{"compound": "Cu2TeBr6", "space_group": "R-3, #148", "method": "r2SCAN+D3(BJ)", "mean atomic volume [A^3/atom]": 28.0}